Simulation summary

## Ag₂GeSTe₂(010) slab (Cmc2₁), 7.3 Å thick
DFT-HSE06 results
theoretical smallest direct gap: 1.487 eV

## Al₂Ga₃Y (P3̄m1)
MACE-MPA-0 (machine-learned potential) results
elastic constant C44: 26.51 GPa
Poisson's ratio (Hill average): 0.359
longitudinal speed of sound in a polycrystal: 4.517 km/s
transverse speed of sound in a polycrystal: 2.121 km/s
elastic Debye temperature: 265.8 K